CdMgO4Zn2 (space group No. 8) (+3% axial strain in the [010] direction) was studied in HSE06@PBE, where its calculated electronic band gap equals 2.48 eV.

HfO6Si2 (space group No. 5) ((001) biaxial strain, ε = +0.8%) was studied in HSE06@PBE, where its calculated electronic band gap equals 6.71 eV.

Within HSE06@PBE, NbSe5Ta (space group No. 8) (under uniaxial strain of +3% in the [001] direction, other dimensions fixed) (remark: doubtful: the step to a band edge, which was taken from another method's bands, may not hold here) is found to have a calculated electronic band gap of 1.09 eV.

MgS (space group No. 216) (+0.75% axial strain in the [111] direction) was studied in HSE06@PBE, where its calculated electronic band gap equals 4.42 eV.

A 2D slab of Ge2P3Si was studied in PBE+D3(BJ), where its calculated electronic band gap equals 1.74 eV.

InN3SiZn (space group No. 9) ((001) biaxial strain, ε = +1.2%) was studied in HSE06@PBE, where its calculated electronic band gap equals 2.77 eV.

Ba4O12SbScTa2 (space group No. 123) (+2% axial strain in the [110] direction) was studied in DFT (PBEsol), where its calculated electronic band gap equals 0.00 eV.

Within PBE0@PBE, ordered Hf0.75Zr0.25Se2 (space group No. 25) is found to have a calculated electronic band gap of 1.70 eV.

Al2Ga (space group No. 139) (pressurized to 2.5 GPa) was studied in MS2, where its calculated electronic band gap equals 0.00 eV.

Ag3Cl4Cu (space group No. 166) was studied in DFT-LDA, where its calculated electronic band gap equals 0.00 eV.

Within HSE06 hybrid DFT, As4Ge3 (space group No. 227) is found to have a calculated electronic band gap of 0.00 eV.

Within HSE06@PBE, Sn2S3Se (space group P3m1) (-3.6% biaxial strain in the (0001) plane, other dimensions held) is found to have a calculated electronic band gap of 0.92 eV.

Within r2SCAN meta-GGA, FeO (space group No. 225) (initial symmetry I4/mmm) is found to have a calculated electronic band gap of 0.00 eV.

Al2Ga2P2AsSb (space group Cm) (-1.5% biaxial strain in the (100) plane) was studied in WC, where its calculated electronic band gap equals 0.50 eV.

Within LDA+SOC, InSr3 (space group No. 225) is found to have a calculated electronic band gap of 0.00 eV.

NbWCo6 (space group P-6m2) (+2.4% biaxial strain in the (0001) plane) was studied in r2SCAN+rVV10, where its calculated electronic band gap equals 0.00 eV.